rutile cell of 16 TiO2 formula units in which 1 Sc and 1 V occupy Ti sites, energetically most favorable arrangement found, stress-free monoclinic cell (Cm), referred to ideal rutile axes with a ≤ b by DFT (LDA) (remark: not checked against measurements; undoped rutile TiO2 comes out much too soft; includes local shifts around the defects) -> mean Ti polar displacement along the a axis 0.011 Å, polar displacement parallel to b averaged over titanium sites 0.011 Å, mean Ti polar displacement ⟨uc⟩ 0.014 Å
rutile TiO2 with 1 Zn for Ti and 1 W for Ti in 16 formula units, lowest arrangement found, stress-free, space group Fmm2, the ideal rutile cell's axes a ≤ b by DFT-PBEsol (remark: not checked against measurements; its symmetry isn't settled; undoped rutile TiO2 comes out much too soft; includes local shifts around the defects) -> mean Ti polar displacement along the a axis 0.000 Å, polar displacement parallel to b averaged over titanium sites 0.000 Å, mean Ti polar displacement ⟨uc⟩ 0.013 Å
(110)-stacked superlattice of perovskite-structured SrTiO3 and CaTiO3, 1 and 3 cation planes in turn, stress-free, space group Pcc2, pseudocubic axes a ≤ b by r2SCAN+rVV10 (remark: not checked against measurements; omits the quantum motion that keeps real SrTiO3 non-polar) -> mean Ti polar displacement along the a axis 0.000 Å, polar displacement parallel to b averaged over titanium sites 0.000 Å, mean Ti polar displacement ⟨uc⟩ 0.132 Å
PbTiO3 in its perovskite form, film orientation: (110), biaxial strain: +2%, SG: P1, axes: pseudocubic, a ≤ b by r2SCAN+rVV10 (remark: not checked against measurements) -> mean Ti polar displacement along the a axis 0.035 Å, polar displacement parallel to b averaged over titanium sites 0.303 Å, mean Ti polar displacement ⟨uc⟩ 0.151 Å
(001)-stacked superlattice of perovskite-structured SrTiO3 and SrHfO3, 1+3 cation planes per period, relaxed, P1c1, axes of the pseudocubic cell with a ≤ b by DFT (LDA) (remark: not checked against measurements; omits the quantum motion that keeps real SrTiO3 non-polar) -> mean Ti polar displacement along the a axis 0.141 Å, polar displacement parallel to b averaged over titanium sites 0.141 Å, mean Ti polar displacement ⟨uc⟩ 0.004 Å
(110)-stacked superlattice of perovskite-structured SrTiO3 and SrZrO3, cation planes per layer: 3 and 1, stress: zero, space group: P21, axes: pseudocubic with a ≤ b by DFT (LDA) (remark: not checked against measurements; omits the quantum motion that keeps real SrTiO3 non-polar) -> mean Ti polar displacement along the a axis 0.000 Å, polar displacement parallel to b averaged over titanium sites 0.000 Å, mean Ti polar displacement ⟨uc⟩ 0.105 Å
anatase TiO2 with 1 Ti replaced by Zn plus 1 Zn interstitial per 16 f.u., most stable configuration found, fully relaxed, Pm symmetry, ideal anatase axes, a ≤ b by DFT-PBEsol (remark: not checked against measurements; functionals give different space groups; includes local shifts around the defects) -> mean Ti polar displacement along the a axis 0.004 Å, polar displacement parallel to b averaged over titanium sites 0.000 Å, mean Ti polar displacement ⟨uc⟩ 0.005 Å
perovskite SrTiO3 with 1 Ca for Sr and 1 Zr for Ti in 8 formula units, one quasi-random cell, stress-free, space group P1, pseudocubic axes a ≤ b ≤ c by DFT (LDA) (remark: not checked against measurements; the perovskite cell's tilts and polarity may come from its cation order; omits the quantum motion that keeps real SrTiO3 non-polar; includes local shifts around the defects) -> mean Ti polar displacement along the a axis 0.049 Å, polar displacement parallel to b averaged over titanium sites 0.032 Å, mean Ti polar displacement ⟨uc⟩ 0.067 Å